DFT results

[r2SCAN+rVV10] CuPdBr₆ (space group C2/m): electron density-of-states effective mass = 6.4 mₑ, effective conduction band density of states (300 K) = 4.1e+20 cm^-3, splitting between the lowest CB and the next like-spin CB = 0.00 eV, hole effective mass = 3.9 mₑ, mdh* = 6.7 mₑ, hole effective density of states (Nv) at 300 K = 4.4e+20 cm^-3
[DFT-r2SCAN] Ti₃CuAl₂C (space group Fd-3m): principal component of the electric field gradient at the titanium site = -7.05 ×10²¹ V/m², η of the EFG at Ti = 0.08, Ti quadrupolar coupling magnitude = 42.1 MHz, highest zero-field quadrupole resonance frequency of the Ti nuclei = 9.02 MHz, principal component of the electric field gradient at the copper site = 0.16 ×10²¹ V/m², η of the EFG at Cu = 0.00
[r2SCAN+rVV10] C₄H₄CuN₃O₃ (space group Pnma): ⟨V_Bader⟩(Cu) = 13.5 Å³, ⟨V_Bader⟩(C) = 9.6 Å³, ⟨V_Bader⟩(O) = 14.9 Å³, ⟨V_Bader⟩(N) = 10.2 Å³, ⟨V_Bader⟩(H) = 5.3 Å³
[r2SCAN+rVV10] Cs₂GeI₂Br₂ (space group I4/mmm): ΔE(VB1–VB2) = 1.23 eV
[DFT-r2SCAN] La₂CoCuZn (space group P2₁/m): spectral reflectance R(λ) at 450 nm = 57 %, spectral reflectance R(λ) at 550 nm = 62 %, spectral reflectance R(λ) at 633 nm = 61 %, spectral reflectance R(λ) at 650 nm = 61 %
[DFT-HSE06] SrSc(PO₄)₂ (space group C2/m): calculated spin-resolved band gap (one channel) = 6.72 eV
[DFT-r2SCAN] MoNiCu (space group P-6m2): C11 = 399 GPa, C12 = 169 GPa, C13 = 123 GPa, C33 = 495 GPa, C44 = 71.0 GPa
[r2SCAN+rVV10] Cs₂Pd₂UTe₄ (space group C2/m): heat of formation = -0.92 eV atom⁻¹